{"formula": "Nb2AlC MAX phase", "sg": "P63/mmc", "case": "(0001) surface", "xc": "r2SCAN", "γ_surf [J/m^2]": 2.47}
{"formula": "V6C2N(10-11) surface", "sg": "P-31m", "xc": "r2SCAN", "γ_surf [J/m^2]": 3.00}
{"formula": "Ba2Cd3Bi4(001) surface", "sg": "Cmce", "xc": "r2SCAN", "γ_surf [J/m^2]": 0.39}
{"formula": "InGeSe3(0001) surface", "sg": "P-31m", "xc": "r²SCAN+rVV10", "γ_surf [J/m^2]": 0.14}